Computed values

Formula; Space group; System; Theory; Work function [eV]
PbCdSnTe3; Imm2; (100) surface, 6.6 Å film; HSE06; 4.48